NiRu3Si8 (space group Pm-3m) by DFT (r2SCAN) (remark: doubtful: it includes the strain energy of another functional's geometry) => E_mix (ref. NiSi2 and RuSi2, both Fm-3m) -47.26 meV per atom
In2GaNAs2 (space group No. 44) by PET-OMAD-S (machine-learned potential) (remark: without LO-TO splitting) => top zone-centre optical mode 490 cm⁻¹